Calculated properties

Formula & Symmetry & Case & Theory & Result \\
\hline
tetragonal Ag$_4$Sn & No. 87 & (1 1 0) face, 13.8 Å slab & HSE & electronic density of states near the Fermi level (within about 0.2 eV) 0.262 states/eV per atom \\
Au$_2$Ag$_8$Zn & - & (001) film, approximately 12 Å thick, indexed in the unit cell of the ordered structure & r²SCAN & electronic density of states near the Fermi level (within about 0.2 eV) 0.260 states/eV per atom \\
cubic NbMnRuIr & No. 216 & (1 1 0) face, 4.4 Å slab & GGA-PBEsol & electronic density of states near the Fermi level (within about 0.2 eV) 1.046 states/eV per atom; spin polarisation near the Fermi level 19.29 %; largest on-site spin moment 3.584 μB \\
hexagonal Y$_3$PdIn$_2$Al$_3$ & No. 189 & - & r²SCAN & electronic density of states near the Fermi level (within about 0.2 eV) 0.287 states/eV per atom \\